DFT results

compound, symmetry, system, functional, volume [Å^3/atom]
W2Mo2S3Te5, Pm, +1.5% uniaxial strain along [100], PET-MAD-S 1.6+D3(BJ) (machine-learned potential), 23